Calculations on GdI2Br (C2/m) with r2SCAN meta-GGA yield a total magnetic moment per atom of 0.00 Bohr magnetons per atom.

Calculations on BeAl2S4 (I-4) with r2SCAN meta-GGA yield a total magnetic moment per atom of 0.00 Bohr magnetons per atom.

Calculations on HoSnBi (Cmcm) with r2SCAN+rVV10 (remark: 4f moments left out) yield a total magnetic moment per atom of 0.00 Bohr magnetons per atom.

Calculations on HfW<sub>7</sub> (Im-3m) with r2SCAN meta-GGA yield a total magnetic moment per atom of 0.00 Bohr magnetons per atom.